{"formula": "AuZnInSe3", "sg": "Cc", "case": "P1 order with 71% unlike pairs", "xc": "DFT (PBEsol)", "volumetric mass density [g/cm^3]": 6.687, "avg. NN distance r_NN [Å]": 2.479, "unit cell dimension a [Å]": 7.242, "cell length b [Å]": 12.42, "c-axis length [Å]": 7.207, "lattice parameter β (conventional cell) [deg]": 109.8}
{"formula": "W3Cr3C2N4", "sg": "P3m1", "xc": "DFT (r2SCAN)", "volumetric mass density [g/cm^3]": 11.30, "avg. NN distance r_NN [Å]": 2.097, "unit cell dimension a [Å]": 2.906, "c-axis length [Å]": 15.82, "mean W-site bond distance (CN = 6) [Å]": 2.191}
{"formula": "gallium aluminum nitride (GaAlN2)", "sg": "C2/m", "xc": "DFT (r2SCAN)", "volumetric mass density [g/cm^3]": 5.862, "avg. NN distance r_NN [Å]": 2.051, "unit cell dimension a [Å]": 9.693, "cell length b [Å]": 2.921, "c-axis length [Å]": 5.067, "lattice parameter β (conventional cell) [deg]": 100.0}
{"formula": "Sb2B2PAs3", "sg": "Cm", "xc": "DFT (r2SCAN)", "volumetric mass density [g/cm^3]": 5.118, "avg. NN distance r_NN [Å]": 2.168, "unit cell dimension a [Å]": 12.31, "cell length b [Å]": 3.358, "c-axis length [Å]": 8.615, "lattice parameter β (conventional cell) [deg]": 108.5}
{"formula": "antiperovskite La3InN", "sg": "Pm-3m", "case": "+4.5% biaxial strain in the (001) plane", "xc": "DFT (r2SCAN)", "volumetric mass density [g/cm^3]": 6.264, "avg. NN distance r_NN [Å]": 2.812, "shortest La nearest-neighbour distance [Å]": 2.508, "first-shell La bond distance (max.) [Å]": 2.685, "relative change in the (001) interplanar spacing [%]": -2.359, "lab value": "unstrained La3InN (cubic, Pm-3m): density = 6.821 g/cm³ (calculated from X-ray lattice parameter)"}
{"formula": "CrRh2Ni9 intermetallic", "sg": "P4/mmm", "xc": "DFT (r2SCAN)", "volumetric mass density [g/cm^3]": 9.533, "avg. NN distance r_NN [Å]": 2.520, "unit cell dimension a [Å]": 3.571, "c-axis length [Å]": 10.73, "mean Rh-site bond distance (CN = 12) [Å]": 2.531}
{"formula": "GaCdBi2", "sg": "Fm-3m", "xc": "DFT (r2SCAN)", "volumetric mass density [g/cm^3]": 9.389, "avg. NN distance r_NN [Å]": 3.254, "unit cell dimension a [Å]": 7.516, "mean Cd-site bond distance (CN = 8) [Å]": 3.254}
{"formula": "chromium nickel sulfide (CrNi3S4)", "sg": "P-43m", "xc": "DFT (r2SCAN)", "volumetric mass density [g/cm^3]": 4.273, "avg. NN distance r_NN [Å]": 2.179, "unit cell dimension a [Å]": 5.174, "mean Cr-site bond distance (CN = 4) [Å]": 2.158}
{"formula": "Mn5HgSe3Te3", "sg": "P3m1", "xc": "DFT (PBEsol)", "volumetric mass density [g/cm^3]": 5.389, "avg. NN distance r_NN [Å]": 2.580, "unit cell dimension a [Å]": 4.304, "c-axis length [Å]": 21.04, "mean Mn-site bond distance (CN = 4) [Å]": 2.624}
{"formula": "BaSrMg2Ag2 intermetallic", "sg": "Cmmm", "xc": "DFT (r2SCAN)", "volumetric mass density [g/cm^3]": 4.506, "avg. NN distance r_NN [Å]": 3.083, "unit cell dimension a [Å]": 6.593, "cell length b [Å]": 16.45, "c-axis length [Å]": 6.651}
{"formula": "Ru5Pt2Ni intermetallic", "sg": "R-3m", "xc": "DFT (r2SCAN)", "volumetric mass density [g/cm^3]": 14.00, "avg. NN distance r_NN [Å]": 2.512, "unit cell dimension a [Å]": 4.317, "c-axis length [Å]": 21.04, "mean Pt-site bond distance (CN = 3) [Å]": 2.525}
{"formula": "sodium niobium sulfide (Na3Nb2S11)", "sg": "C2/c", "xc": "DFT (PBEsol)", "volumetric mass density [g/cm^3]": 2.661, "avg. NN distance r_NN [Å]": 2.274, "unit cell dimension a [Å]": 33.74, "cell length b [Å]": 7.723, "c-axis length [Å]": 12.00, "lattice parameter β (conventional cell) [deg]": 104.2}